[optB88-vdW] Pd-Au-Al compound Pd₃Au₂Al (#65), Zn_Pd (13-fold site), 8.33% Zn: D(E) averaged from about 0.4 eV below to about 0.4 eV above EF = 0.300 states/eV per atom
[DFT-r2SCAN] LuCo3B2 (P6/mmm), Zr substituting for Lu, 1 in 6: D(E) averaged from about 0.4 eV below to about 0.4 eV above EF = 0.526 states/eV per atom